First-principles data

| crystal | space group | case | functional | remark | result |
|---|---|---|---|---|---|
| Br6ThZn | C2/m | - | r2SCAN+D3(BJ) | - | lowest optical phonon frequency at Γ (imaginary shown as negative) 43.09 cm^-1 |
| Sr3Ga2S6 | I4/mmm | - | hybrid DFT (HSE06) | - | lowest optical phonon frequency at Γ (imaginary shown as negative) 35.56 cm^-1 |
| Cl5InK2 | C2 | - | DFT (PBEsol) | - | lowest optical phonon frequency at Γ (imaginary shown as negative) 47.94 cm^-1; direction-averaged optical dielectric constant 2.434; directionally averaged long-wavelength refractive index 1.560 |
| S2Se4Sn3 | P-3m1 | +1.5% biaxial strain in the (0001) plane | r2SCAN+D3(BJ) | - | lowest optical phonon frequency at Γ (imaginary shown as negative) 19.79 cm^-1 |
| BiGe2SbSe5 | Cm | +1% uniaxial strain along [100] | DFT (r2SCAN) | - | lowest optical phonon frequency at Γ (imaginary shown as negative) -77.28 cm^-1 |
| Pb4S3Se2Zn | R3m | on the lattice of Pb4CdS3Se2 | hybrid DFT (HSE06) | - | lowest optical phonon frequency at Γ (imaginary shown as negative) -48.25 cm^-1 |
| AsGa2Sb | P3m1 | - | PET-OMAD-S (machine-learned potential) | - | lowest optical phonon frequency at Γ (imaginary shown as negative) 34.63 cm^-1 |
| TiPt6Pd | P4/mmm | +2% biaxial strain in the (001) plane, other dimensions held | hybrid DFT (HSE06) | - | lowest optical phonon frequency at Γ (imaginary shown as negative) 82.62 cm^-1 |
| tetrapalladium sulfide | P-421c | +2% uniaxial strain along [110], other dimensions held | SevenNet-l3i5 (machine-learned potential) | - | lowest optical phonon frequency at Γ (imaginary shown as negative) 39.74 cm^-1 |
| AgF6K | R-3m | at 1.5 GPa | DFT (PBEsol) | doubtful: two programs disagree under PBEsol | lowest optical phonon frequency at Γ (imaginary shown as negative) -53.13 cm^-1 |
| NbNi3 | Pmmn | +2% uniaxial strain along [010] | DFT (PBEsol) | - | lowest optical phonon frequency at Γ (imaginary shown as negative) 145.9 cm^-1 |
| Pt2SnSr2 | Immm | - | DFT (PBEsol) | - | lowest optical phonon frequency at Γ (imaginary shown as negative) 76.37 cm^-1; electron-phonon coupling constant λ 0.467; electronic MFP λe (T = 300 K) 5.884 nm |
| AlAs4B3 | R3m | at 4 GPa | DFT (PBEsol) | - | lowest optical phonon frequency at Γ (imaginary shown as negative) 61.78 cm^-1 |
| ZrNb | Fd-3m | - | MACE-MPA-0 (machine-learned potential) | - | lowest optical phonon frequency at Γ (imaginary shown as negative) 54.42 cm^-1 |
| Cu3Hg2Ti | P-3m1 | - | PET-OMat-S (machine-learned potential) | - | lowest optical phonon frequency at Γ (imaginary shown as negative) 37.99 cm^-1 |
| W2Rh | Fd-3m | - | DFT (PBEsol) | - | lowest optical phonon frequency at Γ (imaginary shown as negative) 45.12 cm^-1 |